Calculated properties

An N atom (in C7H12HfN; bonded to 2 C and Hf; accepting an H bond from O) of the adsorbed product of the step O-Hf(C5H5)(NMe2)2* + H2 → O-HfH(C5H5)(NMe2)* + HNMe2 (earlier: HfCp(NMe2)3 binds at O-H and loses NMe2 as HNMe2) on low-cristobalite SiO2 (101) facet terminated by single silanols at 4.9/nm² (adsorbed at a surface density of 0.61 × 10¹⁴ per cm²) was studied in r2SCAN ΔSCF on r2SCAN+rVV10 geometries (remark: not checked against measurements; the product may have lower forms), where its BE(N 1s) − BE(N 1s of N bound to 2 C and one Hf in gas-phase HfCp(NMe2)3) equals 0.75 eV, its N 1s BE shift (initial-state only, vs. N bound to 2 C and Hf in CpHf(NMe2)3 gas) equals 1.24 eV and its final-state term of ΔE_B(N 1s) relative to N bonded to 2 C and Hf in gaseous Hf(C5H5)(NMe2)3 equals -0.49 eV. The complex formed by magnesium replacing silicon and a hydrogen interstitial defect in beta-trisilicon tetranitride [P63/m] (charge -1, atom: N with 1 H at 1.05 Å, 2 Si at 1.74 Å and 1 Mg at 2.03 Å, 1.0 Å from the defect) was studied in HSE06 ΔSCF on r2SCAN geometries (remark: such values missed their lab check), where its N 1s core-level shift relative to the same site in the perfect crystal equals 0.12 eV and its N 1s XPS chemical shift vs. the mean of all nitrogen sites in the defect-free crystal equals -0.18 eV. The complex formed by a hydrogen interstitial defect and a nitrogen interstitial defect in elemental silicon (charge 0, atom: N with 1 H at 1.02 Å and 2 Si at 1.70 to 1.71 Å, part of the defect) was studied in HSE06 ΔSCF on r2SCAN geometries (remark: such values missed their lab check; one k-point can split like atoms by about 0.3 eV; r2SCAN's shift here is over 25% off that measured for like bonds), where its N 1s XPS chemical shift vs. N on the Si site (q = -1) equals -0.03 eV. An N atom (in C3H9HfNO; bonded to 2 C and Hf) of the adsorbed product of the step (O)2Hf(NEtMe)2* + H2O → (O)2Hf(NEtMe)(OH)* + HNEtMe (earlier: Hf(NEtMe)4 binds at O-H and loses NEtMe as HNEtMe, then the grafted group loses NEtMe as HNEtMe to another O-H) on hydroxylated monoclinic HfO2(-111), with 2.3 terminal OH and 2.3 bridging OH per nm² (coverage 0.76 per nm²) was studied in HSE06 ΔSCF on r2SCAN+rVV10 geometries (remark: not checked against measurements; the product may have lower forms), where its N 1s core-level shift relative to N bonded to 2 C and one Hf in gas-phase Hf(NEtMe)4 equals -0.08 eV. An N atom (in C10H24N3W; bonded to 2 C and W) of reacted W(NtBu)2(NMe2)2 (split into C10H24N3W (on Ru) and C2H6N (on Ru)) on pristine Ru(0001) (adsorbed at a surface density of 0.63 × 10¹⁴ per cm²) was studied in PBEsol ΔSCF on r2SCAN+rVV10 geometries (remark: not checked against measurements; other products may be lower), where its core-level N 1s binding-energy shift (relative to N bonded to 2 C and W in gaseous W(NtBu)2(NMe2)2, after adding the adsorbate-free surface's work function) equals 0.02 eV. Within PBEsol ΔSCF on r2SCAN geometries, C on Al's site next to N on O's site in alpha-Al2O3 [R-3c] (charge -2, atom: N with 1 C at 1.22 Å and 3 Al at 1.91 to 2.10 Å, part of the defect) (remark: such values missed their lab check) is found to have a N 1s XPS chemical shift vs. N on the O site (q = -1) of 2.61 eV. An N atom (in C2H6N; bonded to 2 C, and to 2 Rh of the surface) of reacted Sn(NMe2)4 (split into C6H18N3Sn (on Rh) and C2H6N (on Rh)) on pristine Rh(111) (adsorbed at a surface density of 1.01 × 10¹⁴ per cm²) was studied in r2SCAN ΔSCF on r2SCAN+rVV10 geometries (remark: not checked against measurements; other products may be lower), where its N 1s binding energy shift with respect to N bound to 2 C and one Sn in gas-phase TDMASn after adding the work function of the adsorbate-free surface equals 0.19 eV, its initial-state contribution to the N 1s core-level shift relative to N bonded to 2 C and Sn in gas-phase Sn(NMe2)4, after adding the work function of the adsorbate-free surface equals 3.01 eV and its final-state (screening) part of the N 1s shift (relative to N bonded to 2 C and Sn in gaseous Sn(NMe2)4, after adding the adsorbate-free surface's work function) equals -2.82 eV. B on Al's site next to a vacancy of Al in wurtzite AlN [P63mc] (charge -3, atom: N with 1 B at 1.50 Å and 2 Al at 1.84 to 1.85 Å, 1.5 Å from the defect) was studied in HSE06 ΔSCF on r2SCAN geometries (remark: such values missed their lab check), where its N 1s core-level shift (CLS) referenced to the ideal bulk crystal equals -2.54 eV.